Within LAK on r2SCAN geometries, a Ga atom (bonded to 5 O; to 4 O without the defect; 2.66 Å from the defect) at interstitial H (charge +1; as a hydroxyl; nearest metals In at 2.7 Å, Ga at 2.7 Å, In at 2.7 Å, Ga at 2.8 Å and In at 2.9 Å) in amorphous In-Ga-O with In:Ga = 1:1 (remark: such values missed their lab check; a learned potential made the glass; includes a lasting rearrangement of the glass) is found to have a ⁷¹Ga QCC (C_Q) of -11.7 MHz.
Within PBEsol, tetragonal P42/nmc HfO2 with Sc and Ta substituting 6.25% and 6.25% of the cations, respectively (0 GPa, Hf28Sc2Ta2O64 quasirandom supercell, single configuration) (remark: the same calculation in r2SCAN+rVV10 missed its lab check; the tetragonal cell is distorted, and is tetragonal only on average; the cell is held, and may deform if free; functionals disagree widely; the atoms moved further after the cell was relaxed, which leaves some stress) is found to have a direction-averaged clamped-strain static permittivity of 61.4, a smallest principal component of the clamped static dielectric tensor of 19.4, an intermediate principal static dielectric constant at constant strain of 70.1 and a largest principal low-frequency dielectric constant, clamped (fixed strain) of 94.8.
Within LDA on r2SCAN+rVV10 geometries, an unsupported (010) nanosheet comprising 6 cationic layers of orthorhombic Pca21-HfO2 (polar c axis, coverage of 2 HF per 26 Å² on each face) (remark: not checked against measurements) is found to have an E_surf (mean of both faces, relative to the crystal and free HF at 0 K) of -1.03 J m-2, an energy above the monoclinic bulk (space group P21/c), with HF referenced to the free molecule at 0 K of -232.3 meV per cation, a bulk energy of the parent phase with respect to monoclinic P21/c bulk of 48.6 meV per cation and an adsorption energy per HF relative to the bare film (negative if favorable) of -2.593 eV.
A Ga atom (bonded to 4 O; 2.98 Å from the defect) at an O vacancy holding one H (charge +1; as H on metal; the missing O was bonded to 1 In and 2 Zn; nearest metals Zn at 2.0 Å, In at 2.1 Å, Zn at 2.3 Å, Ga at 2.8 Å and Ga at 3.0 Å) in non-crystalline InGaZnO4 was studied in LAK on r2SCAN geometries (remark: such values missed their lab check; a learned potential made the glass), where its ⁷¹Ga QCC (C_Q) equals 15.0 MHz.
Ga-O bond breaking by H2PO4⁻(aq) in Ga2O3 modeled as a Ga(OH)2(H2O)-OGa(OH)2(H2O) cluster (3 additional explicit water molecules, 1 M etchant, pathway in which the metal first binds the incoming group) was studied in PBE0-D3(BJ)/SMD//B3LYP-D4 (remark: this method missed its lab check; the metal has fewer neighbors than in many solids, so may react far more easily than its film; the metal may hold too few waters; ωB97M-V's barriers on metals are below measured ones; forms with a further bridge, which can be much lower, were left out), where its maximum Gibbs energy rise from the reactants or any minimum to a later transition state at 25 °C equals 29.6 kJ/mol and its log10 k (Eyring, per bond, k in s⁻¹, 25 °C, 1 M etchant) equals 7.6.
wurtzite GaN with charge-compensating vacancies on 2.08% of cation sites and 2.08% of N sites (relaxed lattice, Ga47N47 simulation cell, single ferroelectric domain) was studied in LDA (remark: not checked against measurements; the gap is narrow, which makes responses unsure), where its d33 equals 3.0 pm/V, its d31 equals -1.7 pm/V, its d15 equals -3.8 pm/V and its thin-film piezoelectric coefficient d33,f along c, substrate-clamped equals 2.09 pm/V.
the AlBr2(C2H4)⁺ + Br + 2e⁻ channel in electron ionization of gaseous AlBr3(C2H4) was studied in B2GP-PLYP-D3(BJ)//ωB97X-D3(BJ) (remark: not checked against measurements), where its Eth (thermochemical, 0 K) equals 10.69 eV.
An inhibitor layer of trimethoxy(propyl)silane (bound by Si(nPr)(OMe)3 + H* → SiC5H13O2* + CH4O) on methylated amorphous SiO2 with 2.8 Si-CH3/nm² and 1.4 OH/nm² (model of SiOCH) (slab cell with a surface area of 1.45 nm²) was studied in r2SCAN+rVV10 (remark: this method missed its lab check on layers' densities and losses; another form might fill its gaps; one patch of a glass that a learned potential made; the slab may have a lower form; this layer may not form), where its reaction energy per newly adsorbed molecule as the surface density rises from 0 to 0.7 molecules/nm² equals -0.73 eV and its reaction energy per newly adsorbed molecule as the surface density rises from 0.7 to 1.4 molecules/nm² equals 0.58 eV.
the gas-phase protolysis Ni(acac)2 + CH3OH → Ni(CH3O)(acac) + Hacac (Hacac: acetylacetone (enol), acac: acetylacetonate) was studied in ωB97X-D3(BJ) (remark: a ground state's spin is unsure), where its length of the reacting Ni–O bond in the first reactant equals 1.93 Å, its Mayer bond order (MBO) of the reactive Ni–O bond in the first reactant equals 1.03 and its first reactant's Hirshfeld charge on nickel equals 0.42 e.
the transition state of the gas-phase oxygen transfer Ir(EtCp) + N2O → IrO(EtCp) + N2 (along the triplet reaction path) was studied in ωB97X-D3(BJ), where its excess of spin-up over spin-down electrons on the first reactant's atoms equals 1.07.
Within LC-ωPBE-D3(BJ)/SMD//B3LYP-D4, the Ga-Sb bond-breaking step in wet etching of GaSb (modeled by the Ga(OH)2(H2O)-SbH2 cluster) by liquid water (microsolvated by 3 additional waters, hydrolysis in pure water) (remark: this method missed its lab check; includes the metal's uptake of water; the metal may hold too few waters) is found to have a G_rel of the reactant complex (RC) at 25 °C, with the infinitely separated reactants set to zero of -3.2 kJ/mol, a free energy ΔG at 25 °C of the first activated complex, for transfer of H, taking the separated reactants as zero of 84.3 kJ/mol, a free energy of the intermediate with respect to the isolated reactants at 25 °C (bond unbroken, no new group on the metal center except water) of 36.5 kJ/mol, a Gibbs energy of the second transition state relative to the separated reactants (Ga-O forms and Ga-Sb breaks, 25 °C) of 49.4 kJ/mol and a product-complex free energy at 25 °C, referenced to the free reactants of 3.7 kJ/mol.
atomic O overlayer on the Si-terminated (112) plane of WSi2 with tetragonal crystal structure (lateral cell area: 1.24 nm²) was studied in optB88-vdW//rev-vdW-DF2 (remark: not checked against measurements; the surface itself rearranges; may be far too high, as forms that rebuild the surface were set aside), where its average formation energy per adsorbate with respect to O2 gas, 12.1 adsorbates/nm² equals -3.89 eV, its average formation energy per adsorbate with respect to O2 gas, 12.9 adsorbates/nm² equals -3.88 eV, its average formation energy per adsorbate with respect to O2 gas, 14.5 adsorbates/nm² equals -3.82 eV and its average formation energy per adsorbate with respect to O2 gas, 16.1 adsorbates/nm² equals -3.77 eV.
H_i defect in amorphous Ga-Zn oxide, cation ratio Ga:Zn = 2:1 (defect charge -1, Ga–H bond of 1.55 Å, H to nearest O 2.54 Å) was studied in r2SCAN (remark: a learned potential made the glass; this method's wavenumbers just missed their lab check), where its highest-frequency H vibrational mode (harmonic) equals 1941 1/cm and its Bader charge of H equals -0.40 e.
Within B2GP-PLYP-D3(BJ)//ωB97X-D3(BJ), the gas-phase dissociation TaCl2(OMe) → TaCl2 + OCH3 (remark: not checked against measurements; a ground state's spin is unsure) is found to have a BDE(0 K) of 5.18 eV.
Within r2SCAN + T-matrix and Boltzmann transport, a phosphorus-on-aluminum substitution in AlN (BTE-RTA at 300 K, neutral defect density of 1e20 cm^-3) (remark: this method missed its lab check) is found to have a cut-off frequency below which phonon modes account for 50% of the lattice heat conduction of 3.6 THz and a phonon mean free path at 50% cumulative thermal conductivity of 190 nm.
Iridium at an interstitial site in β-Si3N4 (net spin moment: 0 μB for charge +3, 1 μB for charge +2) was studied in DD-r2SCAN (remark: such values missed their lab check), where its vertical emission energy for radiative capture of an electron by the defect in charge state +3 equals 4.88 eV and its vertical excitation energy from the VBM to the defect level, initial charge state +3 equals 2.07 eV.
Within PBEsol, the (031) twin boundary of C54-type TiSi2 (with a the shortest axis and c the longest) (remark: not checked against measurements) is found to have a work of separation (W_sep) of 3.71 J m-2.
O atoms randomly occupying interstitial sites in RuSi (Pm-3m) (concentration of 6.1 per 100 host sites) was studied in PBEsol, where its closest O···O contact equals 2.33 Å, its minimum O–Ru nearest-neighbor distance equals 2.00 Å, its minimum O–Si nearest-neighbor distance equals 1.62 Å, its closest Ru···Ru contact equals 2.68 Å, its minimum Ru–Si nearest-neighbor distance equals 2.27 Å and its closest Si···Si contact equals 2.52 Å.
the aqueous TiF3-OTi(OH)3 + HCl reaction (Ti–O cleavage, TiO2 cluster model) (with 3 extra waters treated explicitly, 1 mol L⁻¹ preassembled etchant, metal first coordinates the incoming group) was studied in ωB97M-V/C-PCM//B3LYP-D4 (remark: this method missed its lab check; includes the metal's uptake of water; the metal may hold too few waters; forms with a further bridge, which can be much lower, were left out), where its product-complex free energy at 25 °C, referenced to the free reactants equals -27.0 kJ/mol.
the bcc W(110) / about 10 Å of melt-quenched TiN / bcc W(110) junction (the lowest in energy of 3 small samples, listed from the bottom up, close-packed rows parallel) was studied in PBEsol + SOC + Landauer transport (remark: the same calculation in r2SCAN missed its lab check on sharp joins of pure metals; a learned potential made the glass; the film is partly ordered), where its AR equals 4.21 fΩ m², its mean electron reflection probability equals 75.8 % and its ballistic Landauer conductance per unit area equals 0.1800 ×10¹⁵ S/m².
Within scalar-relativistic r2SCAN, the Mg–Ag pair (neutral atoms, isolated) (lowest state identified, spin-unrestricted SCF) is found to have a mean-square total spin ⟨S²⟩ at a distance of 0.5 Å of 3.76, a mean-square total spin ⟨S²⟩ at a distance of 0.6 Å of 0.78, a mean-square total spin ⟨S²⟩ at a distance of 0.7 Å of 0.77, a mean-square total spin ⟨S²⟩ at a distance of 0.8 Å of 3.75, a mean-square total spin ⟨S²⟩ at a distance of 0.9 Å of 3.76 and a mean-square total spin ⟨S²⟩ at a distance of 1 Å of 1.52.
the Co(CO)2 + SiCl3 dissociation channel of the isolated Co(SiCl3)(CO)2 molecule was studied in r2SCAN-D4//ωB97X-D3(BJ) (remark: not checked against measurements; the double hybrid and the other functionals disagree; a ground state's spin is unsure), where its BDE(0 K) equals 2.07 eV.
A Si atom (bonded to 4 O at 1.61 to 1.65 Å; 2.8 Å from the defect's centre; 2.1 Å into the amorphous SiO2 from the interface at the C face (000-1) of 4H-SiC) at interstitial O (charge 0; 0.5 Å into the 4H-SiC from the interface at the C face (000-1) of 4H-SiC) in a stack of N-incorporated SiO2 on the polar surfaces of 4H-SiC was studied in r2SCAN ΔSCF on HSE06 geometries (remark: atoms' shifts narrowly missed their lab check; one small model of the interface; a lower structure may be missing; the frozen core made Si's shifts 12% too large in test molecules), where its Si 2p chemical shift relative to the same atom in the absence of the defect equals 0.04 eV.
Hf0.5Zr0.5O2:Ge (6.25 cat%) in the monoclinic P21/c phase (epitaxially strained to the (001) plane of the polar phase at -2% biaxial strain, in its own lowest-energy orientation, single Hf15Zr15Ge2O64 SQS) was studied in PBEsol (remark: not checked against measurements), where its pseudocubic short-axis length equals 4.914 Å, its middle pseudocubic lattice parameter equals 5.162 Å and its maximum pseudocubic lattice parameter equals 5.349 Å.